Calculated properties

crystal & space group & theory & result \\
\hline
Ti4AlGeC2 & P-6m2 & r2SCAN meta-GGA & interband ε$_{2}$ at 3 eV 14; interband ε$_{2}$ at 5 eV 11 \\
tetragonal Zn$_{3}$AgPt$_{4}$Ba$_{2}$ & No. 115 & r2SCAN meta-GGA & interband ε$_{2}$ at 0.5 eV 31; interband ε$_{2}$ at 0.75 eV 38; interband ε$_{2}$ at 1 eV 40; interband ε$_{2}$ at 1.25 eV 33; interband ε$_{2}$ at 1.5 eV 21; interband ε$_{2}$ at 2 eV 14 \\
monoclinic Zn$_{2}$Mg$_{5}$ & No. 15 & r2SCAN meta-GGA & interband ε$_{2}$ at 0.5 eV 154; interband ε$_{2}$ at 0.75 eV 88; interband ε$_{2}$ at 1 eV 72; interband ε$_{2}$ at 1.25 eV 49; interband ε$_{2}$ at 1.5 eV 33; interband ε$_{2}$ at 2 eV 18 \\
tetragonal Pd$_{6}$ZrSb & No. 123 & r2SCAN meta-GGA & interband ε$_{2}$ at 0.5 eV 25; interband ε$_{2}$ at 0.75 eV 27; interband ε$_{2}$ at 1 eV 30; interband ε$_{2}$ at 1.25 eV 34; interband ε$_{2}$ at 1.5 eV 32; interband ε$_{2}$ at 2 eV 27 \\
ZrMo2B4 & Immm & r2SCAN meta-GGA & interband ε$_{2}$ at 3 eV 14; interband ε$_{2}$ at 5 eV 14 \\
cubic AlPtIrSc & No. 216 & r2SCAN meta-GGA & interband ε$_{2}$ at 3 eV 9.8; interband ε$_{2}$ at 5 eV 14 \\
FeRhSi & P4/nmm & r2SCAN meta-GGA & interband ε$_{2}$ at 0.5 eV 21; interband ε$_{2}$ at 0.75 eV 32; interband ε$_{2}$ at 1 eV 35; interband ε$_{2}$ at 1.25 eV 29; interband ε$_{2}$ at 1.5 eV 36; interband ε$_{2}$ at 2 eV 22 \\
Mg3GaSn2 & Cmmm & r2SCAN meta-GGA & interband ε$_{2}$ at 0.5 eV 114; interband ε$_{2}$ at 0.75 eV 55; interband ε$_{2}$ at 1 eV 41; interband ε$_{2}$ at 1.25 eV 37; interband ε$_{2}$ at 1.5 eV 36; interband ε$_{2}$ at 2 eV 30 \\
tetragonal In$_{3}$CuMg$_{4}$ & No. 123 & r2SCAN meta-GGA & interband ε$_{2}$ at 0.5 eV 85; interband ε$_{2}$ at 0.75 eV 29; interband ε$_{2}$ at 1 eV 45; interband ε$_{2}$ at 1.25 eV 50; interband ε$_{2}$ at 1.5 eV 23; interband ε$_{2}$ at 2 eV 15 \\
tetragonal Sn$_{3}$CuPt$_{4}$Sr$_{2}$ & No. 115 & r2SCAN meta-GGA & interband ε$_{2}$ at 0.5 eV 76; interband ε$_{2}$ at 0.75 eV 41; interband ε$_{2}$ at 1 eV 24; interband ε$_{2}$ at 1.25 eV 20; interband ε$_{2}$ at 1.5 eV 18; interband ε$_{2}$ at 2 eV 9.4 \\
orthorhombic InBa$_{2}$N & No. 63 & r²SCAN+rVV10 & interband ε$_{2}$ at 3 eV 7.7; interband ε$_{2}$ at 5 eV 2.9 \\
tetragonal SnPd$_{7}$Si$_{2}$ & No. 139 & r2SCAN meta-GGA & interband ε$_{2}$ at 0.5 eV 71; interband ε$_{2}$ at 0.75 eV 36; interband ε$_{2}$ at 1 eV 23; interband ε$_{2}$ at 1.25 eV 21; interband ε$_{2}$ at 1.5 eV 21; interband ε$_{2}$ at 2 eV 18 \\
tetragonal NiTa$_{4}$Si & No. 97 & r2SCAN meta-GGA & interband ε$_{2}$ at 0.5 eV 65; interband ε$_{2}$ at 0.75 eV 61; interband ε$_{2}$ at 1 eV 42; interband ε$_{2}$ at 1.25 eV 38; interband ε$_{2}$ at 1.5 eV 28; interband ε$_{2}$ at 2 eV 18 \\
orthorhombic Zn$_{3}$Mg & No. 59 & r2SCAN meta-GGA & interband ε$_{2}$ at 0.5 eV 71; interband ε$_{2}$ at 0.75 eV 68; interband ε$_{2}$ at 1 eV 42; interband ε$_{2}$ at 1.25 eV 35; interband ε$_{2}$ at 1.5 eV 37; interband ε$_{2}$ at 2 eV 36 \\
orthorhombic Sn$_{2}$Cu$_{4}$La$_{3}$Ge$_{2}$ & No. 71 & r2SCAN meta-GGA & interband ε$_{2}$ at 0.5 eV 24; interband ε$_{2}$ at 0.75 eV 12; interband ε$_{2}$ at 1 eV 17; interband ε$_{2}$ at 1.25 eV 26; interband ε$_{2}$ at 1.5 eV 23; interband ε$_{2}$ at 2 eV 20 \\
tetragonal InF & No. 129 & r²SCAN+rVV10 & interband ε$_{2}$ at 3 eV 10; interband ε$_{2}$ at 5 eV 5.8 \\
tetragonal Ru$_{5}$Zr$_{4}$Hf & No. 123 & r2SCAN meta-GGA & interband ε$_{2}$ at 3 eV 19; interband ε$_{2}$ at 5 eV 14 \\
Sr2Y2Ge2O & I4/mmm & r2SCAN meta-GGA & interband ε$_{2}$ at 3 eV 8.6; interband ε$_{2}$ at 5 eV 5.3 \\
orthorhombic In$_{4}$PdMg & No. 63 & r2SCAN meta-GGA & interband ε$_{2}$ at 0.5 eV 104; interband ε$_{2}$ at 0.75 eV 89; interband ε$_{2}$ at 1 eV 65; interband ε$_{2}$ at 1.25 eV 54; interband ε$_{2}$ at 1.5 eV 44; interband ε$_{2}$ at 2 eV 29 \\
V5MoFe4 & P4/mmm & r2SCAN meta-GGA & interband ε$_{2}$ at 0.5 eV 73; interband ε$_{2}$ at 0.75 eV 40; interband ε$_{2}$ at 1 eV 37; interband ε$_{2}$ at 1.25 eV 29; interband ε$_{2}$ at 1.5 eV 24; interband ε$_{2}$ at 2 eV 24 \\
tetragonal MgSr$_{4}$Ba & No. 123 & r2SCAN meta-GGA & interband ε$_{2}$ at 0.5 eV 45; interband ε$_{2}$ at 0.75 eV 27; interband ε$_{2}$ at 1 eV 22; interband ε$_{2}$ at 1.25 eV 18; interband ε$_{2}$ at 1.5 eV 13; interband ε$_{2}$ at 2 eV 6.6 \\
tetragonal ZnCaSr & No. 107 & r2SCAN meta-GGA & interband ε$_{2}$ at 3 eV 3.0; interband ε$_{2}$ at 5 eV 3.6 \\
hexagonal AuSmGe & No. 186 & r2SCAN meta-GGA & interband ε$_{2}$ at 3 eV 11; interband ε$_{2}$ at 5 eV 9.7 \\
tetragonal AlMn$_{4}$Ta$_{3}$ & No. 123 & r2SCAN meta-GGA & interband ε$_{2}$ at 3 eV 21; interband ε$_{2}$ at 5 eV 13 \\